First-principles data

At the HSE06 ΔSCF on r2SCAN+rVV10 geometries level, a surface Hf atom (bonded to 6 O; 0.9 Å below the adsorbate-free surface's top heavy atom) beside reacted HCOOH (split into CHO2 (on Hf) and H (on O)) on bare m-HfO₂(001) surface (surface concentration Γ = 0.95 nm⁻²) (remark: its lab check passed, but had no case like this; the surface is metastable, as it has a lower form; its calibration, in a metal, may not carry over; other products may be lower; less sure for a transition metal in a compound) shows a binding energy Eb of the hafnium 4f7/2 level with respect to the vacuum level of the surface without adsorbates (calibrated to one measured line) of 22.13 eV. At the PBEsol ΔSCF on r2SCAN geometries level, the H–Mg complex (Hᵢ–Mg_Ti) in tetragonal strontium titanate [I4/mcm] (charge -1, atom: Mg with 6 O at 1.95 to 2.08 Å and 1 H at 1.98 Å, part of the defect) (remark: such values missed their lab check, which had only other elements; the frozen core may make Mg's shifts 10 to 20% too large) shows a Mg 2p XPS chemical shift vs. Mg on the Ti site (q = -2) of 0.16 eV. At the DFT-r2SCAN level, the Ti–N complex (Ti_In–N_O) in cubic indium oxide (charge 0, C1 symmetry, local vibrational mode: the highest of 3, mainly a stretch of Ti-N) (remark: its lab check passed, but had no case like this; the structure may be metastable in r2SCAN) shows an ω_harm of 769 cm^-1, a ν̃_harm (¹⁴N → ¹⁵N at the defect's N) of 749 cm^-1 and a harmonic frequency with ⁴⁶Ti substituted for ⁴⁸Ti on one Ti atom 1.85 Å from the defect's N of 770 cm^-1. At the DFT-PBEsol level, randomly distributed P_Al substitutional defects in copper dialuminide [I4/mcm] (defect-to-lattice-site ratio 6.2:100, corresponding to 9% of the aluminum positions) shows a typical P–P NN distance of 3.87 Å, a typical nearest-neighbor distance from P to Cu of 2.44 Å, a typical nearest-neighbor distance from P to Al of 2.51 Å, a typical Cu–Cu NN distance of 2.42 Å, a typical nearest-neighbor distance from Cu to Al of 2.52 Å and a typical Al–Al NN distance of 2.70 Å. According to DFT-HSE06, a substitutional Mo atom (Mo_C) in diamond (carbon) (charge +1, spin 1/2, about C2v symmetry, nucleus: C with 4 C at 1.52 to 1.55 Å, 3.97 Å from the atom with the most spin, mean of 4 alike) has an isotropic HFCC for ¹³C of 1.54 MHz, an axial component b of the carbon-13 hyperfine tensor (A∥ = a + 2b) of 0.49 MHz, a local spin population from Voronoi analysis of 0.002 electrons and an integrated p spin density inside the atomic PAW sphere of 0.001 electrons. At the DFT-r2SCAN level, an O atom (bonded to 2 In, 1 Ga and 1 Zn; 3.89 Å from the defect) at an O vacancy holding one H (charge -1; as H on metal; the missing O was bonded to 2 In and 1 Zn; nearest metals In at 1.8 Å, In at 1.9 Å, Zn at 2.2 Å, Ga at 2.8 Å and Ga at 3.0 Å) in InGaZnO₄ (amorphous) (remark: such values missed their lab check; a learned potential made the glass; the structure isn't a minimum in HSE06; it may ionize in a larger cell; metals trap two of the electrons, and in HSE06 such forms are almost never as stable as charge +1) shows a C_Q (e²qQ/h) of ¹⁷O of -2.87 MHz and an electric field gradient asymmetry parameter of 0.62. At the DFT-HSE06 level, Fe on Ga's site next to O on N's site in wurtzite GaN [P63mc] (charge +1, spin 5/2, about Cs symmetry, nucleus: O with 3 Ga at 2.02 to 2.04 Å and 1 Fe at 2.03 Å, part of the defect, 2.03 Å from the atom with the most spin) shows a ¹⁷O HFC principal value Aii (lowest in magnitude) of -7.99 MHz, an oxygen-17 hyperfine interaction tensor eigenvalue with the middle absolute value of -8.26 MHz, a largest-magnitude principal value of the ¹⁷O hyperfine tensor of -14.3 MHz and a core-polarization contribution to the ¹⁷O isotropic hyperfine coupling constant of 2.57 MHz. At the DFT-r2SCAN level, Pd on Zn's site in zinc-blende ZnSe [F-43m] shows a Bader charge of the Pd atom in charge state 0 of 0.29 e and a Bader charge of the Pd atom in charge state -1 of 0.13 e. According to harmonic transition-state theory on optB88-vdW//rev-vdW-DF2, the reaction acac* → CH3C(CH)O* + CH3CO* on Al/Ru-terminated RuAl(110) (acac: acetylacetonate) (remark: the same calculation in rev-vdW-DF2 missed its lab check on barriers) has a log10 of the forward rate constant in s⁻¹ at 200 °C of 5.8, a log10 of the forward rate constant in s⁻¹ at 300 °C of 7.1, a log10 of the forward rate constant in s⁻¹ at 400 °C of 8.1 and a log₁₀(k_−1/s⁻¹), reverse step, per site with θ = 1 for each reacting adsorbate, T = 300 °C of 3.1. At the rev-vdW-DF2 level, the band of the bend of SeH bonded to Hf (mixed with the torsion of OH bonded to Si; one mode per cell) at the reacting site after the step O-HfCl3* + H2Se → O-HfCl2(SeH)* + HCl (earlier: HfCl4 binds at O-H and loses Cl as HCl) on alpha-cristobalite SiO₂ (101) surface carrying 4.9 × 10¹⁴ single silanols/cm² (1.6 nm² surface cell) (remark: such values missed their lab check in r2SCAN+rVV10; the product may have lower forms; less sure, as it couples to atoms that were held) shows a harmonic vibrational wavenumber ν̃ of 541 cm^-1. At the r2SCAN with HSE06 band edges level, Co on Nb's site in ferroelectric LiNbO3 [R3c] (in the growth that favours it most, with chemical potentials relative to the elements of -1.87 eV for Co and -7.72 eV for Nb) (remark: not checked against measurements) shows a formation energy in the -3 charge state with the Fermi level at the valence band maximum of 10.38 eV and a formation energy with the Fermi level at midgap of 2.31 eV. According to DFT-r2SCAN, a Br interstitial defect (Brᵢ) in rhodium aluminide [Pm3̄m] (p(Br₂) = 1 bar, compound formation neglected) (remark: not checked against measurements; the small cell strains the interstitial, raising its energy) has a log₁₀ ceq (dissolved Br atoms per host atom, T = 100 °C) of -132.7, a log₁₀ ceq (dissolved Br atoms per host atom, T = 400 °C) of -75.5 and a log₁₀ ceq (dissolved Br atoms per host atom, T = 800 °C) of -48.9. At the ωB97M-V/C-PCM//B3LYP-D4 level, the breaking of the silicon-silicon bond in Si(SiH₃)(OH)₂-SiH₃ (a molecular model of silicon) by the HF₂⁻ ion in water (explicit solvation by 4 further H2O, 1 mol dm⁻³ etchant, by an associative mechanism) (remark: this method missed its lab check; the change with temperature is unreliable) shows a log₁₀(k_TST/s⁻¹) per bond (80 °C, [etchant] = 1 M) of 5.1. At the DFT-HSE06 level, the Co–Ga complex (Coᵢ–Ga_Si) in diamond cubic silicon (charge 0, spin 1, about C3v symmetry, nucleus: Si with 3 Si at 2.35 to 2.36 Å, 1 Ga at 2.45 Å and 1 Co at 2.72 Å, 2.72 Å from the atom with the most spin, mean of 3 alike) shows a local spin population from Voronoi analysis of -0.001 electrons, a s-orbital spin population in the atom's PAW sphere of 0.003 electrons, an integrated p spin density inside the atomic PAW sphere of -0.003 electrons and a d-projected spin magnetization within the atom's PAW sphere of 0.002 electrons. According to DFT-r2SCAN, an O atom (bonded to 2 Ga and 2 Zn; 3.12 Å from the defect) (the lower in shift of 2 such) at an O vacancy holding two H (charge 0; as two H on metals; the missing O was bonded to 2 Ga and 1 Zn; nearest metals Ga at 1.8 Å, Ga at 1.9 Å, Zn at 2.4 Å, Zn at 2.6 Å and Ga at 3.4 Å) in a-GaZnO (Ga:Zn = 1:1) (remark: not checked against measurements; a learned potential made the glass; includes a lasting rearrangement of the glass; with the core hole its sign may differ) has an O 1s BE shift (initial state only) vs. mean O BE of the defect-free film of 0.46 eV and an O 1s binding energy shift in the initial-state approximation, relative to the same atom without the defect of -0.03 eV. At the DFT-r2SCAN level, a phosphorus vacancy near the interface of Al₂O₃ with the In-terminated (001) surface of InP (7.9 Å into the InP from interface 2, the lower cation-terminated (001) face of InP against Al2O3, at a site bonded to 4 In) (remark: one site in one model; the same calculation in HSE06 missed its lab check) shows a (+3/+1) charge transition level above the VBM of InP of 0.04 eV and a (+1/-1) charge transition level above the VBM of InP of 0.73 eV.